r²SCAN+rVV10 gives perovskite BaTiO3:Y,Al (6 Y_Ba + 6 Al_Ti per 8 f.u.) (one quasi-random cell, stress-free, space group Cc) (remark: not checked against measurements) an average bond length at the Ba sites of 2.745 Å, a shortest nearest-neighbour bond length at Ba sites of 2.564 Å, an effective coordination number of Ba of 10.9, a maximum Ba displacement from the ideal position of 0.06 Å, an average bond length at the Y sites of 2.431 Å and a shortest nearest-neighbour bond length at Y sites of 2.257 Å.
r²SCAN+rVV10 predicts that perovskite BaTiO3:Mg,La (1 Mg_Ti + 2 La_Ba per 8 f.u.) (lowest arrangement found, stress-free, space group Cm) (remark: not checked against measurements) has an average bond length at the Ba sites of 2.838 Å, a shortest nearest-neighbour bond length at Ba sites of 2.744 Å, an effective coordination number of Ba of 11.9, a maximum Ba displacement from the ideal position of 0.09 Å, an average bond length at the La sites of 2.693 Å and a shortest nearest-neighbour bond length at La sites of 2.501 Å.